First-principles data

PET-OMat-S (machine-learned potential) predicts that monoclinic Ni3Cd3Te4 (Pm, No. 6) ((010) biaxial strain, ε_∥ = -2.4%, ε_⊥ = 0) has a strain energy per atom of 6.662 meV per atom and an average of the two in-plane principal stresses (tension taken as positive) of -2.014 GPa.

DFT (PBEsol) gives stishovite (silica) (+2.4% shear, axes [100] and [001]) a strain energy per atom of 3.342 meV per atom and a shear stress of 5.608 GPa.

r2SCAN meta-GGA predicts that Hf4TiC2N3 (R3m) (-1.5% uniaxial strain along [0001]) has a lattice parameter a of 3.220 angstrom, a c of 38.35 angstrom, a density ρ of 11.98 g/cm^3, a mean nearest-neighbour distance of 2.235 angstrom, a smallest first-neighbour distance of titanium of 2.186 angstrom and a d_max from Ti to its first coordination shell of 2.210 angstrom.

r2SCAN meta-GGA predicts that hexagonal ZnTlGe (P63mc, No. 186) (at the lattice parameters of LiTlGe) has a near-Fermi-level density of states (DOS, window half-width ≈ 0.2 eV) of 0.390 states/eV per atom.

DFT-LDA gives monoclinic SnGe3HfSiN8 (Pm, No. 6) (remark: doubtful: the differences between the cells may be largely numerical noise or rounding) a direction-averaged hole mass m_h (harmonic mean) of 1.571 m₀.

rigid-ion Morse (force field) predicts that Ti2Sn3O10 (Cmmm) has a Hill shear modulus of 122.9 GPa, a modulus of elasticity (Hill average) of 310.6 GPa, an energy difference ΔE with respect to the Cmm2 ordered configuration of -1.937 meV per atom, a Voigt-Reuss-Hill Poisson ratio ν_VRH of 0.264, a v_L (polycrystal) of 8.010 km/s and a polycrystalline shear wave velocity of 4.537 km/s.

AM05 gives antifluorite Mg2Ge (Fm-3m) a volume of 21.5 A^3/atom.

PBE+D3(BJ) predicts that a sheet of ZnCl2 has an IP of 7.93 eV.

LAK predicts that trigonal Nb2C (diniobium carbide) (P-3m1, No. 164) (under an applied pressure of 3 GPa) has a near-Fermi-level density of states (DOS, window half-width ≈ 0.2 eV) of 0.282 states/eV per atom and an average band velocity magnitude at E_F of 3.740 10⁵ m/s.

GFN1-xTB (tight binding) gives wurtzite aluminum phosphide (uniaxial [1-100] strain of +2%, laterally clamped) a softest optical mode frequency at q = 0 (negative if unstable) of 95.00 cm-1.

SCAN predicts that cubic Mn2Ta2O7 (Fd-3m, No. 227) (remark: not the ground state) has a maximum atom-resolved spin moment of 4.607 Bohr magnetons.

DFT-LDA gives hexagonal BiVSe4 (P-6m2, No. 187) a density of states at the Fermi energy of 0.726 states/eV per atom, a spin polarization near E_F of -34.33 % and a maximum atom-resolved spin moment of 0.776 Bohr magnetons.

PBE+SOC predicts that monoclinic CuGaSeTe (Cm, No. 8) (remark: doubtful: it includes the strain energy of another functional's geometry) has a formation energy from the elements of -0.08 eV per atom.

r2SCAN meta-GGA predicts that alpha-CsSnI3 (Pm-3m) (-1.2% uniaxial strain along [111]) has a strain energy per atom of 0.309 meV per atom and a uniaxial normal stress (compression negative) of -0.168 GPa.

PBE+D3(BJ) gives a free-standing 2D crystal of BiSbTe3 an IP of 5.05 eV.

DFT (PBEsol) gives Cu3Au-type TaIr3 (+1.5% (001) biaxial strain) a near-Fermi-level density of states (DOS, window half-width ≈ 0.2 eV) of 0.377 states/eV per atom, an average band velocity magnitude at E_F of 5.989 10⁵ m/s, a strain energy per atom of 11.83 meV per atom and an average of the two in-plane principal stresses (tension taken as positive) of 8.593 GPa.

PBE+D3(BJ) gives orthorhombic TaWMo2S8 (Pmm2, No. 25) (uniaxial [001] strain of -0.8%) a near-Fermi-level density of states (DOS, window half-width ≈ 0.4 eV) of 0.231 states/eV per atom, a strain energy per atom of 0.812 meV per atom and a uniaxial normal stress (compression negative) of -1.747 GPa.

PBE+D3(BJ) predicts that TaSe2 (R-3m) has a lattice parameter a of 3.432 angstrom, a c of 18.96 angstrom, a density ρ of 8.732 g/cm^3 and a mean nearest-neighbour distance of 2.596 angstrom. Experimentally, TaSe2 (R-3m) has a = 3.428, c = 19.1 Å (3R, phase reported at Ta excess x 0.03-0.25) and a density of 8.593 g/cm³ (CdCl2 type, powder, X-ray density).

MACE-MPA-0 (machine-learned potential) predicts that rhombohedral Hf2Nb2MoC5 (R-3m, No. 166) has a volume of 11.7 A^3/atom.

r2SCAN+D3(BJ)-ATM gives rhombohedral ordered In0.4Ga0.4Al0.2As (R3m, No. 160) (remark: doubtful: it includes the strain energy of another functional's geometry) a formation energy from the elements of -0.42 eV per atom.

DFT (PBE) gives monoclinic Fe3Co8Pd (P2/m, No. 10) a near-Fermi-level density of states (DOS, window half-width ≈ 0.4 eV) of 1.062 states/eV per atom, a spin polarization near E_F of -45.91 % and a maximum atom-resolved spin moment of 2.660 Bohr magnetons.

DFT (PBE) gives Zr2N2O (P1) (-1.5% uniaxial strain along [001]) (remark: doubtful) a direction-averaged hole mass m_h (harmonic mean) of 0.949 m₀.

DFT (PBE) predicts that orthorhombic ordered TaSi0.5Ge0.5 (Pmmm, No. 47) (under an applied pressure of 6 GPa) has a lattice parameter a of 3.546 angstrom, a unit cell dimension b of 3.812 angstrom, a c of 4.706 angstrom, a density ρ of 12.08 g/cm^3, a mean nearest-neighbour distance of 2.603 angstrom and a smallest first-neighbour distance of germanium of 2.603 angstrom.

WC gives FeMoPBi (P3m1) a theoretical E_gap of 0.00 eV.